Simulation summary

## Ba1 Cd2 Ge2 (#69)
DFT-HSE06 results
near-Fermi-level density of states (DOS, window half-width ≈ 0.4 eV): 0.232 states/eV per atom
highest Γ-point phonon frequency of the simulation cell: 219.3 cm⁻¹

## Ge1 O6 Pd2 (#12)
rVV10 results
hole effective mass (harmonic mean over directions): 2.323 m_0
arithmetic mean of the Voigt and Reuss shear moduli: 45.49 GPa
Young's modulus E in the Hill approximation: 114.4 GPa
Poisson's ratio (Hill): 0.258

## As1 In4 N1 Sb2 (#25)
DFT-PBEsol results
near-Fermi-level density of states (DOS, window half-width ≈ 0.4 eV): 0.232 states/eV per atom
arithmetic mean of the Voigt and Reuss shear moduli: 19.62 GPa
Young's modulus E in the Hill approximation: 52.63 GPa
highest Γ-point phonon frequency of the simulation cell: 450.5 cm⁻¹
mixing enthalpy with respect to Pmm2 In4NAs3 and Pmm2 In4NSb3: 32.87 meV per atom
Poisson's ratio (Hill): 0.341

## Co1 Ir3 Ti2 (#166)
DFT-HSE06 results
remark: doubtful: the cells may be in different spin or electronic states, so their differences needn't come from the stated change
lowest zone-centre optic mode frequency (negative when imaginary): -123.8 cm⁻¹

## ordered Cd0.25Hg0.5Zn0.25Te0.25S0.75 (#38)
DFT-PBEsol results
ΔE_f: -0.39 eV atom⁻¹

## Mo1 S8 Ti1 V2 (#25)
r²SCAN+D3(BJ) results
remark: without LO-TO splitting
highest-frequency Γ mode without LO–TO splitting: 433 cm⁻¹

## Al3 Co2 Ni1 (#12)
PET-OMat-S (machine-learned potential) results
remark: without LO-TO splitting
highest-frequency Γ mode without LO–TO splitting: 396 cm⁻¹

## MnFeAl2 (P4/mmm), +1% biaxial strain in the (100) plane
DFT-PBEsol results
average volume per atom: 12.2 Å³/atom

## ordered Ga0.5Al0.5As (#8)
mTASK results
computed energy band gap: 2.02 eV

## Cu2 P2 Zr1 (#164), under uniaxial strain of +1.5% in the [0001] direction
DFT-r2SCAN results
computed energy band gap: 0.00 eV

## Al2 Co3 Cu1 (#99), under biaxial strain of -3% in the (001) plane
DFT-r2SCAN results
remark: without LO-TO splitting
highest-frequency Γ mode without LO–TO splitting: 354 cm⁻¹

## ordered Sc0.2Ga0.8N (#87)
TASK results
remark: doubtful
hole effective mass (harmonic mean over directions): 0.581 m_0